| formula | symmetry | system | theory | remark | result |
|---|---|---|---|---|---|
| non-crystalline In–Ga–Zn oxide with [In]:[Ga]:[Zn] = 10:1:1 | - | In atom (bonded to 5 O; 3.16 Å from the defect) at an O vacancy holding two H (charge 0; as two H on metals; the missing O was bonded to 2 In and 1 Ga; nearest metals In at 1.8 Å, In at 2.1 Å, Ga at 2.9 Å, In at 3.2 Å and In at 3.5 Å) | LAK on r2SCAN geometries | such values missed their lab check, which had only other elements; a learned potential made the glass | ¹¹⁵In nuclear quadrupole coupling constant (C_Q) -218 MHz |
| aqueous-phase scission of the germanium–oxygen bond in Ge(OH)3-OGe(OH)3 (a molecular model for GeO2) by HF | - | 1 additional explicit water molecule(s), etchant 1 mol/L, associative pathway | ωB97M-V/SMD//B3LYP-D4 | this method missed its lab check; in ωB97M-V/SMD it lies below a neighboring minimum, so is no barrier from that side | G(TS2) − G(separated reactants) for H transfer at 25 °C 16.7 kJ mol⁻¹ |
| Pd_i in amorphous ZrB2 | - | inserted into the largest voids, then relaxed, average over sites | r²SCAN | a learned potential made the glass | QB(Pd), relaxed site -0.84 e; Pd Bader volume at the local minimum 17.7 Å^3; magnetic moment on Pd at its relaxed site 0 μ_B; distance from Pd to its nearest neighbor at rest 2.14 Å |
| diffusion of Zn along the Σ9 (221)[1-10] symmetric tilt grain boundary of fcc Rh | - | - | r²SCAN | this method missed its lab check | Q along [1-10] (formation + migration) 1.94 eV; Q along [11-4] (formation + migration) 2.23 eV; minimum activation energy over directions, referenced to bulk diffusion -1.54 eV; activation energy in the easiest direction minus the bulk value, plus the segregation energy -1.64 eV |
| regular near-interface Si–Si bond in SiO2/Si0.75Ge0.25(001) (Si0.75Ge0.25 pseudomorphic to Si) | - | 1.6 Å into the Si0.75Ge0.25 from interface 1, total charge 0, reaction: Si-Si + H2S → Si-SH + H-Si | HISS + transition-state theory with a kT/h prefactor | one path at one site in one model; an end point may not be fully relaxed; more than one step, with one saddle converged; the products have a lower arrangement; not checked against measurements | log10(k_reverse [s⁻¹]) at 125 °C, incl. ZPE -1.6; log10(k_reverse [s⁻¹]) at 400 °C, incl. ZPE 4.6 |
| β-Ga2O3 | C2/m | Al on Ga's site next to Li on Ga's site, charge 0, spin 1, on the Ga site with 4 O at a mean 1.84 Å and the Ga site with 6 O at a mean 2.00 Å, about C1 symmetry, nucleus: Li with 4 O at 1.84 to 1.98 Å, part of the defect, 1.96 Å from the atom with the most spin | r2SCAN on HSE06 geometries | - | ⁷Li Fermi contact coupling A_iso -2.94 MHz; axial component b of the ⁷Li hyperfine tensor (A∥ = A_iso + 2b) -0.94 MHz; CQ(⁷Li) 0.25 MHz; ∫(ρ↑ − ρ↓) dV over the atom's Voronoi cell -0.009 electrons |
| low-cristobalite SiO2(101) with 4.9 single silanol groups per square nanometre | - | reaction O-Zr(NEtMe)3* + O3 → O-Zr(NEtMe)2(NMeCHMe-OOOH)* (oxidant's insertion; following O-H* + Zr(NEtMe)4 → O-Zr(NEtMe)3* + HNEtMe; the grafted Zr is bonded to one O and one OH of the surface), 1.63 nm² slab cell | transition-state theory on HSE06-D3(BJ)//r2SCAN+rVV10 | not checked against measurements; a higher saddle may lie on the way; a spin crossing wasn't calculated; an electron probably moves on adsorption; its electronic state is in doubt; one determinant describes ozone poorly; the surface has already gained unpaired spins | log10[k(100 °C)/s⁻¹], starting from the adsorbed state 8.4; log10[k(200 °C)/s⁻¹], starting from the adsorbed state 9.4; log10[k(300 °C)/s⁻¹], starting from the adsorbed state 10.0; log10[k(400 °C)/s⁻¹], starting from the adsorbed state 10.5 |
| cubic Sc2O3 | Ia-3 | scandium-vacancy-assisted migration of scandium-site titanium, path: the lowest for long-range travel, charge -2 | PBEsol | a rival form or path lies close; not checked against measurements | migration volume ΔVm = ∂Em/∂P 5.2 Å^3; rate of change of the diffusion barrier with equibiaxial tensile strain in the (001) plane, lowest value over orientations -251 meV/%; dE_m/dε for in-plane biaxial strain, (001) plane (ε > 0 in tension, max. over orientations) 47 meV/%; minimum strain derivative of the migration barrier over orientations, uniaxial stress along [110] (tensile strain positive) -152 meV/%; maximum strain derivative of the migration barrier over orientations, uniaxial stress along [110] (tensile strain positive) 47 meV/% |
| intermediate structure in the gas-phase conversion of Mo(CO)5 and GeH4 into MoH(GeH3)(CO)5 by oxidative addition | - | 2S+1 = 1, both reactant-side and product-side bonds present | ωB97M-V//ωB97X-D3(BJ) | not checked against measurements | ΔH_298 with respect to the isolated reactants -80.2 kJ mol⁻¹ |
| initial complex formed between NiClI and HI in the gas phase before protolytic cleavage to NiI2 and HCl | - | S = 1 | r2SCAN-D4//ωB97X-D3(BJ) | not checked against measurements | ΔH_298 with respect to the isolated reactants -42.0 kJ mol⁻¹ |
| RhAl | Pm-3m | bismuth diffusion via vacancies, occupying the Rh lattice site, associated with a missing Rh atom | optB86b-vdW on r2SCAN geometries | not checked against measurements; an upper bound; activation energies built on it missed their lab check | migration barrier in all three dimensions 3.17 eV; energy of the highest solute–vacancy exchange transition state above the lowest-energy solute–vacancy pair 1.50 eV |
| monoclinic ZrO2 | - | C_O-Mg_Zr pair, charge -2, at a 3-fold site of O, C1 symmetry, local vibrational mode: the only one | PBEsol at r2SCAN's lattice | its lab check passed, but had no case like this; may lie within the host's longitudinal optical band | harmonic frequency 840 cm^-1 |
| gas-phase dissociative attachment (e + Co(CF3)(CO)4 → CF3 + Co(CO)4⁻) | - | - | B2GP-PLYP-D3(BJ)//ωB97X-D3(BJ) | not checked against measurements; the double hybrid and the other functionals disagree | thermodynamic threshold (T = 0 K) -3.31 eV |
| an O vacancy with added H and F near the interface of amorphous HfO2 on amorphous InGaZnO4 | - | 5.7 Å into the amorphous HfO2 from interface 1 | TASK | one site in one model; shallow levels aren't counted | equilibrium charge state over the entire bandgap of amorphous InGaZnO4 2 e |
| amorphous oxide of In and Ga in the atomic ratio 1:5 | - | O atom (neighbours Ga at 1.84 Å (which has 4 O), Ga at 1.84 Å (4 O), Ga at 1.96 Å (5 O); 2.37 Å from the defect) at an O vacancy (charge +2; the missing O was bonded to 3 Ga; nearest metals Ga at 2.1 Å, Ga at 2.3 Å, Ga at 2.7 Å, Ga at 2.7 Å and Ga at 3.8 Å) | r²SCAN | such values missed their lab check; a learned potential made the glass | ¹⁷O quadrupole coupling constant (C_Q) 4.71 MHz; asymmetry parameter η of the electric field gradient tensor 0.45 |
| non-crystalline In–Ga–Zn oxide with [In]:[Ga]:[Zn] = 2:3:1 | - | In atom (with a share of the trapped electrons; neighbours O at 2.13, 2.13, 2.18 and 2.54 Å; nearest metal Ga at 2.62 Å; 1.84 Å from the defect) at an O vacancy holding one H (charge -1; as H on metal; the missing O was bonded to 1 In and 2 Ga; nearest metals Ga at 1.7 Å, In at 1.8 Å, Ga at 2.1 Å, Ga at 3.0 Å and Ga at 3.5 Å) | LAK ΔSCF on r2SCAN geometries | not checked against measurements; a learned potential made the glass; the structure isn't a minimum in HSE06; metals trap two of the electrons, and in HSE06 such forms are almost never as stable as charge +1; includes a lasting rearrangement of the glass; without the cell's charged background, about 0.2 eV higher per unit of positive charge | In 3d core-level binding energy shift relative to the In average in the defect-free film -0.45 eV |
| the aqueous cleavage of the Si-H bond of SiH2(GeH3)-H (a cluster model of SiGe) by OH⁻ with N(CH3)4⁺ | - | 3 further explicit waters, etchant at 1 mol/L, its parts already together, associative path | PBE0-D3(BJ)/SMD//B3LYP-D4 | this method missed its lab check; the change with temperature is unreliable | log10 of the per-bond transition state theory rate in s⁻¹ at 80 °C with 1 M preformed etchant complex 1.1 |
| splitting of Ni(CO)2* into Ni(CO)* and CO* on the NiAl(100) surface with aluminum as the outermost layer | - | - | optB88-vdW//rev-vdW-DF2 | this method puts whole depositions too far uphill | energy of reaction with all species adsorbed separately -0.36 eV |
| sinoite (Si2N2O) | - | N_O-O_N pair, most stable configuration of each charge state | HSE06 | not checked against measurements | ε(0/-2) − E_VBM at ΔV/V = -1.5% (hydrostatic) 5.015 eV; ε(0/-2) − E_VBM at ΔV/V = +1.5% (hydrostatic) 4.993 eV; Fermi level above EV at which the stable charge state changes between 0 and -2, with -2% biaxial strain in the (001) plane 4.953 eV; Fermi level above EV at which the stable charge state changes between 0 and -2, with +2% biaxial strain in the (001) plane 5.136 eV; (0/-2) charge transition level above the VBM at -1% strain under uniaxial stress along [100] 4.937 eV; (0/-2) charge transition level above the VBM at +1% strain under uniaxial stress along [100] 5.050 eV |
| gas-phase dissociative ionization e⁻ + LaH(tBu)2 → LaH(tBu)⁺ (rearranged) + tBu + 2 e⁻ | - | - | ωB97M-V//ωB97X-D3(BJ) | not checked against measurements | thermodynamic threshold (T = 0 K) 7.25 eV |
| Hf0.5Zr0.5O2:La,Ti (P21/c monoclinic), La on 12.5% and Ti on 6.25% of cation sites, compensating vacancies on 3.12% of O sites | - | zero external stress, random alloy modelled by one Hf13Zr13La4Ti2O62 SQS | r2SCAN+rVV10 | - | average clamped static dielectric constant 21.8; smallest principal static relative permittivity, strain-clamped 17.7; intermediate principal low-frequency dielectric constant at constant strain, ionic plus electronic 23.2; greatest principal value of the static relative permittivity tensor at zero strain change 24.3 |
| gaseous Sb(SH)3 | - | name: tris(sulfanyl)antimony | G0W0@ωB97X-D3(BJ)//ωB97X-D3(BJ) | not checked against measurements | negative of the energy of occupied level 2 relative to vacuum, counted from the highest, degenerate levels grouped 9.5 eV; negative of the energy of occupied level 3 relative to vacuum, counted from the highest, degenerate levels grouped 10.2 eV; negative of the energy of occupied level 4 relative to vacuum, counted from the highest, degenerate levels grouped 10.5 eV; negative of the energy of occupied level 5 relative to vacuum, counted from the highest, degenerate levels grouped 11.9 eV; negative of the energy of occupied level 6 relative to vacuum, counted from the highest, degenerate levels grouped 13.7 eV; negative of the energy of occupied level 7 relative to vacuum, counted from the highest, degenerate levels grouped 14.8 eV |
| an intermediate of the gas-phase ligand exchange Sc(CH3)Br2 + Al(CH3)3 → Sc(CH3)2Br + Al(CH3)2Br | - | singlet, with both the old and the new bonds | ωB97X-D3(BJ) | - | entropy difference ΔS vs. free reactants (298 K, 1 bar) -188.5 J/(mol K); Hirshfeld charge of the first reactant fragment -0.03 e |
| the aqueous cleavage of the Ge-Si bond of GeH(SiH3)(OH)-SiH3 (a cluster model of SiGe) by F⁻ with NH4⁺ | - | 3 further explicit waters, etchant at 1 mol/L, its parts already together, direct path with no adduct | PBE0-D3(BJ)/SMD//B3LYP-D4 | this method missed its lab check; rough, as its top isn't a saddle; ωB97M-V's barriers for Ge and SiGe are far above those from measured etch rates | Gibbs free energy barrier at 25 °C (largest rise from the reactants or any preceding minimum) 136.2 kJ mol⁻¹; log10 of the per-bond transition state theory rate in s⁻¹ at 25 °C with 1 M preformed etchant complex -11.1 |
| tetragonal SrTiO3 | - | Va_O-H_i pair, charge +1, on the O site with 2 Ti at 1.96 Å and 4 Sr at 2.67 to 2.85 Å, atom: Ti with 5 O at 1.85 to 1.97 Å and 1 H at 2.04 Å, 2.0 Å from the defect | r2SCAN ΔSCF | such values missed their lab check, which had only other elements; the H fills the vacancy | change in titanium 2p binding energy from its perfect-crystal value -0.19 eV; initial-state Ti 2p binding-energy shift with respect to the pristine crystal -0.21 eV; ΔEB(Ti 2p) due to final-state effects (vs. the pristine host) 0.02 eV |
| Ge(111), with one H on each top Ge atom, after adsorbing 1.6 HCl per nm² | - | reaction HCl(g) → HCl(surface, split or whole), 1.25 nm² cell | RPBE//r2SCAN+rVV10 | r2SCAN+rVV10 missed its lab check on metals; a rebuilt layer, which a real surface needn't reach | average ΔE of reaction over the coverage range from zero to the present coverage 0.08 eV; mean energy of reaction for raising the coverage from 0.8 per nm² to this value -0.10 eV |
| non-crystalline In–Ga–Zn oxide with [In]:[Ga]:[Zn] = 3:1:1 | - | Ga atom (neighbours O at 1.86, 1.87, 1.88 and 1.89 Å; nearest metal Ga at 2.98 Å; 3.97 Å from the defect) at an O vacancy with one H 3.0 Å away (charge 0; as H on metal; the missing O was bonded to 2 In, 1 Ga and 1 Zn; the metals nearest to the vacant site are In at 2.0 Å, In at 2.1 Å, In at 2.5 Å, Zn at 2.6 Å and Ga at 3.2 Å) | LAK on r2SCAN geometries | a learned potential made the glass; this form is never the stable one in HSE06 | spin-up minus spin-down s-electron count in the atomic PAW sphere 0.003 electrons; p-orbital spin population in the atom's PAW sphere 0.004 electrons; d-orbital spin population in the atom's PAW sphere 0.002 electrons |
| a-SiBCN containing 8 at.% H (Si28B24N54C8H10 cell) | - | reaction Si-N + HBr → Si-Br + H-N of one molecule with one Si-N bond, one representative scissile bond of 1.67 Å making angles of 124° and 140° at N, first shells: 3 N and 1 C around the attacked Si, 3 Si around the leaving N | r2SCAN+rVV10 | the glass is a bond-switching model; other bonds change too; this glass's gap and easiest reactions may be those of defects; the attacked bond doesn't fully break | change in zero-point energy from the isolated gas molecule and empty glass to the transition state 0.03 eV; ZPVE contribution to the reaction energy ΔEr (w.r.t. the gas-phase reactant and guest-free glass) 0.19 eV |
| surface reaction SiH4* + F* ⟶ SiH3* + HF* over Si-terminated Mo3Si(110) with 17.7 nm⁻² of preadsorbed F | - | simulation cell of 1.35 nm² in the surface plane | rev-vdW-DF2 | this method missed its lab check on clean surfaces' barriers; the surface itself rearranges; the layer rearranges into a higher form than its reference, and a lower one may exist; only an estimate, as no saddle converged; it binds differently on the clean surface | TS energy shift, covered minus clean surface, gas-referenced 3.42 eV |
| amorphous oxide of Ga and Zn in the atomic ratio 5:1 | - | O atom (neighbours Ga at 1.80 Å (which has 4 O), Ga at 1.83 Å (4 O); 2.47 Å from the defect) at interstitial H (charge -1; as H on metal; nearest metals Ga at 1.6 Å, Ga at 1.6 Å, Ga at 2.9 Å, Ga at 3.0 Å and Ga at 3.3 Å) | r²SCAN | not checked against measurements; a learned potential made the glass; usually not the lowest form at this charge; without the cell's charged background, about 0.2 eV higher per unit of positive charge; with the core hole its sign may differ | O 1s binding energy shift in the initial-state approximation, relative to the O mean in the pristine film -1.28 eV; ΔEB(O 1s, initial state) with respect to the same site in the defect-free cell -0.93 eV |
| HfO2 | Pca2_1 | Sr_Hf-Va_O pair, charge +1, spin 1/2, on the O site with 3 Hf at a mean 2.10 Å, about C1 symmetry, nucleus: Hf with 7 O at 2.07 to 2.23 Å, 2.07 Å from the atom with the most spin | r2SCAN on HSE06 geometries | this charge is never the stable one; the electron may be partly the host's own; the isotropic part lacks core polarization | Hf-177 isotropic HFCC -12.7 MHz; ¹⁷⁷Hf anisotropic hyperfine parameter b (A∥ = a + 2b) -0.63 MHz |
| Mo | Im-3m | randomly placed Re atoms on Mo sites, 25.0 per 100 lattice sites | LDA on PBEsol geometries | - | DOS at EF 0.85 states/(eV atom) |